1. RuCo2Cu (C2/m), +2.4% uniaxial strain along [010]: PBEsol (remark: not the ground state) density of states N(E) averaged over approximately E_F ± 0.2 eV 1.489 states/eV per atom, average Fermi velocity 2.108 10⁵ m/s, spin polarisation near the Fermi level -9.75 %, highest spin magnetic moment among all atomic sites 1.125 Bohr magnetons, strain energy per atom 4.444 meV/atom, uniaxial tensile stress (negative in compression) 5.143 GPa
2. beta-lithium aluminide (Fd-3m, no. 227): LDA density of states N(E) averaged over approximately E_F ± 0.2 eV 0.171 states/eV per atom, average Fermi velocity 5.271 10⁵ m/s
3. W2MoO9 (Cmmm, no. 65), uniaxial strain ∥ [010]: -2.25%: PBEsol V/N 14.8 Å³ per atom
4. Sb2MnFeO6 (R3, no. 146): PBE+U magnetization M 0.10 μB per atom
5. TiRuTe (F-43m, no. 216), +3% isotropic strain within the (111) plane: rSCAN effective mass of electrons 0.68 m0
6. InSe (Pnnm), started as P21/c: MACE-MPA-0 (machine-learned potential) (remark: doubtful: it relaxed to a cell whose proportions differ from the given one's by over 8%) V/N 28.7 Å³ per atom
7. TiSnF8, two-dimensional structure, isotropic in-plane strain of -1%: PBEsol electron affinity χ 6.55 eV
8. Fe2Ni (I4/mmm, no. 139), initial space group I4/mmm: PBE V/N 11.5 Å³ per atom
9. lutetium nickel borocarbide (LuNi2B2C) (I4/mmm, no. 139), uniaxial strain ∥ [110]: +1.5%: PBEsol V/N 10.3 Å³ per atom
10. Ge2N2O (Cmc21, no. 36), -1% isotropic strain within the (010) plane: AM05 effective mass of electrons 0.33 m0
11. Re3MoO12 (P4/mmm, no. 123): PET-MAD-S 1.6 (machine-learned potential) minimum optical phonon frequency ω_min at the Γ point (imaginary modes negative) -71.89 cm^-1
12. elpasolite Cs2KInF6 (Fm-3m): PBE cell parameter a 9.441 Å, density ρ 4.213 g/cm^3, mean NN distance 2.411 Å, d_min(Cs–first shell) 3.347 Å, longest Cs–neighbour distance in the first coordination sphere 3.347 Å
13. BaMg2P2 (P-3m1), +2.25% biaxial strain in the (0001) plane: WC theoretical band gap 1.03 eV
14. CuBS2 (Amm2, no. 38): PET-MAD-S 1.6 (machine-learned potential) (remark: doubtful: it includes the strain energy of another functional's geometry) formation energy per atom -0.32 eV/atom
15. PtNiGe2 (Pmc21, no. 26), uniaxial strain ∥ [001]: -2%: PBE V/N 15.2 Å³ per atom
16. CuZrWO6 (P42nm, no. 102), +2% isotropic strain within the (110) plane: PBEsol (remark: doubtful) magnetization M 0.11 μB per atom